Calculated properties

Q: What does r²SCAN give for NbCu3SeS3 in R3m, no. 160 (for T = 600 K)?
A: The third-order force as a percentage of the second-order force for classical thermal displacements is 26, the % of heat-carrying phonon scattering from 4ph processes is 16 and the wave-like tunneling share of κL in percent is 6.

Q: What does r2SCAN+U give for Zn2Mn(PO4)2 in P21/c (at 600 K)?
A: The third-order force as a percentage of the second-order force for classical thermal displacements is 19, the % of heat-carrying phonon scattering from 4ph processes is 36 and the wave-like tunneling share of κL in percent is 48.